The (110) surface of anatase-type ZrO2 (I41/amd) (5.6 Å film) was studied in DFT-PBE, where its ionization potential equals 6.57 eV. Experiment gives SbNa3 (P63/mmc) an ionisation energy of 3.1 eV (film, photoelectric threshold energy, photoemission threshold). cubic SbNa3(1 1 0) surface (Fm-3m, no. 225) (t_film = 10.7 Å) was studied in DFT-PBE, where its ionization potential equals 3.25 eV. Within PBE0@PBE, HfZrO4 (Pc) is found to have a calculated smallest direct gap of 7.029 eV. AgAl(11-20) surface (P-6m2, no. 187) (t_film = 4.5 Å) was studied in DFT-PBE (remark: doubtful), where its density of states within about 0.2 eV of the Fermi level equals 0.533 states/eV per atom.